Calculated properties

1. tetragonal Br4 Cd2 F2 Zn1 (space group I4/mmm, #139): PBEsol+U (remark: doubtful: it includes the strain energy of another functional's geometry) enthalpy of mixing ΔH_mix from the I4/mmm end members Cd3F2Br4 and Zn3F2Br4 14.97 meV atom⁻¹